{"compound": "cubic CoSiV", "space_group": "No. 216", "system": "+3% (001) biaxial strain", "method": "DFT (PBEsol)", "lowest optical phonon at the zone centre (negative if imaginary) [cm⁻¹]": 272.4}
{"compound": "monoclinic ordered InTe0.5Se0.25S0.25", "space_group": "No. 8", "method": "PBE+D3(BJ)", "lowest optical phonon at the zone centre (negative if imaginary) [cm⁻¹]": 34.62}
{"compound": "c-Na3S4Sb", "system": "-1% uniaxial strain parallel to [111]", "method": "DFT (PBEsol)", "lowest optical phonon at the zone centre (negative if imaginary) [cm⁻¹]": 63.74, "mean electronic relative permittivity": 5.085, "long-wavelength refractive index (mean over directions)": 2.255}
{"compound": "orthorhombic tridymite (O2Si)", "space_group": "No. 20", "system": "-1.2% (001) biaxial strain", "method": "DFT (PBE)", "lowest optical phonon at the zone centre (negative if imaginary) [cm⁻¹]": 50.83, "mean electronic relative permittivity": 2.216, "long-wavelength refractive index (mean over directions)": 1.489, "measured": "unstrained O2Si (amorphous): electronic permittivity 2.25; unstrained O2Si (amorphous, fused quartz): refractive index 1.46 (visible)"}
{"compound": "HfZrSe4", "space_group": "I-4m2", "system": "+1.5% uniaxial strain along [001]", "method": "PET-OMat-S+D3(BJ) (machine-learned potential)", "lowest optical phonon at the zone centre (negative if imaginary) [cm⁻¹]": 39.49}
{"compound": "beta-Si3N4", "space_group": "P63/m", "system": "+0.75% uniaxial strain along [0001]", "method": "DFT (PBE)", "lowest optical phonon at the zone centre (negative if imaginary) [cm⁻¹]": 175.3}
{"compound": "Hg6SSe2Te3", "space_group": "P3m1", "method": "Stillinger-Weber (force field)", "lowest optical phonon at the zone centre (negative if imaginary) [cm⁻¹]": 20.05}
{"compound": "rhombohedral GeMgN2", "space_group": "No. 160", "method": "DFT (PBE)", "lowest optical phonon at the zone centre (negative if imaginary) [cm⁻¹]": 154.6}
{"compound": "rhombohedral GaS", "space_group": "No. 166", "system": "+1.2% (0001) biaxial strain", "method": "PBE+D3(BJ)", "lowest optical phonon at the zone centre (negative if imaginary) [cm⁻¹]": 70.49}
{"compound": "monoclinic In3N7Sc4", "space_group": "No. 12", "system": "+2% uniaxial strain parallel to [010]", "method": "DFT (r2SCAN)", "lowest optical phonon at the zone centre (negative if imaginary) [cm⁻¹]": 142.5, "mean electronic relative permittivity": 8.422, "long-wavelength refractive index (mean over directions)": 2.902}
{"compound": "rutile GeO2", "space_group": "No. 136", "system": "-3.6% uniaxial strain parallel to [001]", "method": "PET-OMAD-S (machine-learned potential)", "lowest optical phonon at the zone centre (negative if imaginary) [cm⁻¹]": 161.1}
{"compound": "orthorhombic MoSi6W2", "space_group": "No. 21", "system": "+1.5% biaxial strain parallel to (100), zero out-of-plane strain", "method": "DFT (PBEsol)", "lowest optical phonon at the zone centre (negative if imaginary) [cm⁻¹]": 147.7}
{"compound": "tetragonal O6PbSc2Sn", "space_group": "No. 123", "method": "PET-OMat-S (machine-learned potential)", "lowest optical phonon at the zone centre (negative if imaginary) [cm⁻¹]": -187.8}
{"compound": "Li2Ag", "space_group": "P6/mmm", "system": "on the lattice of Li2Pt", "method": "DFT (PBEsol)", "lowest optical phonon at the zone centre (negative if imaginary) [cm⁻¹]": -87.47}
{"compound": "WVO4", "space_group": "Cmmm", "method": "CHGNet 0.3.0 (machine-learned potential)", "remark": "doubtful: it relaxed to a cell whose proportions differ from the given one's by over 8%", "lowest optical phonon at the zone centre (negative if imaginary) [cm⁻¹]": -40.64}
{"compound": "LaYSc2O6", "space_group": "I-42m", "method": "MACE-MPA-0 (machine-learned potential)", "lowest optical phonon at the zone centre (negative if imaginary) [cm⁻¹]": -210.2}